Computed values

crystal & space group & case & method & remark & substitution energy E$_{sub}$ [eV] \\
\hline
Zr$_{3}$SSe$_{4}$Te & #156 & substitutional I on the S site, 1 in 4 & rVV10 & - & 0.80 \\
ZrTa2N & P4/nmm & O substituting for N, 1 in 8 & OFR2 & doubtful: it includes the strain energy of another functional's geometry & -1.06 \\
HfCu$_{4}$Al & #216 & substitutional Ag on the Cu site, 1 in 16 & DFT (r2SCAN) & - & 0.86 \\
Sr2ZnTe2F2 & P-4m2 & Cl substituting for F (site 2 of 2), 1 in 8 & SCAN+rVV10 & doubtful: it includes the strain energy of another functional's geometry & 2.95 \\
half-Heusler HfIrSb & - & substitutional Nb on the Hf site, 1 in 16 & r2SCAN+D3(BJ) & - & 2.18 \\
BaNi2As2O8 & R-3 & Al substituting for Ni, 1 in 8 & hybrid DFT (HSE06) & doubtful: it includes the strain energy of another functional's geometry & -1.21 \\
anatase TiO2 & I41/amd & La substituting for Ti, 1 in 10 & PET-OMat-S (machine-learned potential) & - & 1.99 \\
Ti$_{5}$Mo$_{3}$C$_{2}$N$_{2}$ & #5 & substitutional P on the C site (next to 3 Mo and 3 Ti), 1 in 6 & DFT (PBEsol) & - & 1.70 \\
Ca$_{2}$Ni$_{3}$ZnSi$_{4}$ & #21 & substitutional Fe on the Ni site (4-fold site), 1 in 9 & DFT (r2SCAN) & - & 0.72 \\
ZrSiO4 & I41/amd & As substituting for Si, 1 in 6 & DFT (PBEsol) & doubtful & 7.35 \\
Hf$_{2}$ZrTaS$_{8}$ & #10 & substitutional Bi on the Hf site (site 1 of 2), 1 in 4 & HSE06+D3(BJ) & - & 5.52 \\
ordered Hf$_{0.5}$Ti$_{0.5}$Al$_{2}$ & #216 & substitutional Pb on the Al site, 1 in 32 & DFT (PBEsol) & doubtful & 2.32 \\
Zr$_{3}$S$_{5}$Se & #1 & substitutional I on the Se site, 1 in 4 & r2SCAN+rVV10 & doubtful & 0.19 \\
Ba$_{2}$Ag$_{2}$AsSb & #187 & substitutional Ge on the As site, 1 in 4 & AM05 & doubtful: it includes the strain energy of another functional's geometry & 1.12 \\
potassium ferrite (KFeO$_{2}$) & #122 & substitutional Co on the Fe site, 1 in 8 & r2SCAN+rVV10 & - & 1.30 \\
tetragonal silicon disulfide & - & substitutional Mn on the Si site, 1 in 8 & DFT (r2SCAN) & doubtful & 1.51 \\
IrNi$_{7}$GeSi$_{7}$ & #6 & substitutional Au on the Ni site (site 7 of 7), 1 in 14 & DFT-LDA & doubtful: it includes the strain energy of another functional's geometry & 1.57 \\
Mn$_{2}$GeBr$_{6}$ & #12 & substitutional Fe on the Mn site, 1 in 8 & r2SCAN+rVV10 & - & 1.64 \\
fluorite-type cobalt disilicide & #225 & substitutional Ti on the Si site, 1 in 16 & DFT (r2SCAN) & - & -0.12 \\
inverse spinel nickel ferrite & #74 & substitutional Cu on the Ni site, 1 in 4 & DFT (PBEsol) & doubtful & 0.75 \\
Ni$_{6}$Zn$_{2}$N & #123 & substitutional In on the Zn site, 1 in 8 & DFT (PBEsol) & - & 0.34 \\
Ca3Ir2Si4 & C2/m & Na substituting for Ca (8-fold site), 1 in 9 & DFT-LDA & doubtful: it includes the strain energy of another functional's geometry & 1.55 \\
Ta$_{2}$V$_{3}$Mo & #166 & substitutional Nb on the vanadium site, 1 in 12 & rMS-RPBEl & doubtful: it includes the strain energy of another functional's geometry & 0.61 \\
ordered Hg$_{0.375}$Zn$_{0.625}$Te & #8 & substitutional Al on the Zn site (site 3 of 4), 1 in 10 & DFT (r2SCAN) & - & 0.88 \\
rock-salt chromium nitride & - & substitutional As on the Cr site, 1 in 16 & MACE-MPA-0 (machine-learned potential) & not the ground state & 3.36 \\
BiSb$_{5}$S$_{2}$Te$_{7}$ & #1 & substitutional Sn on the Sb site (site 2 of 5), 1 in 10 & rVV10 & - & -0.18 \\
Na$_{2}$In$_{2}$SiS$_{6}$ & #9 & substitutional I on the S site (site 1 of 6), 1 in 24 & hybrid DFT (HSE06) & - & 1.57 \\
silver bismuth telluride (AgBiTe$_{2}$) & #166 & substitutional Sb on the Te site, 1 in 14 & SevenNet-0 (machine-learned potential) & - & 0.54 \\
Sc$_{3}$Zr & #12 & substitutional Lu on the Sc site (site 1 of 3), 1 in 24 & DFT (PBEsol) & - & 0.08 \\
GeSe2 & I-42d & Sn substituting for Se, 1 in 32 & hybrid DFT (HSE06) & - & 1.22 \\
La5AuSn2 & Pbam & As substituting for Sn, 1 in 8 & DFT (r2SCAN) & - & -0.98 \\
In$_{2}$GaAlAs$_{4}$ & #121 & substitutional Si on the Ga site, 1 in 5 & TM & doubtful: it includes the strain energy of another functional's geometry & 1.26 \\